Formula & Symmetry & Case & Functional & Mean outward shift of the defect site's first shell of neighbours [Å] & Largest shift of a host atom [Å] \\
\hline
Fe$_{2}$Na$_{2}$OSe$_{2}$ & I4/mmm & neutral selenium vacancy defect (VSe), 35-atom host supercell & PBEsol & 0.086 & 0.150 \\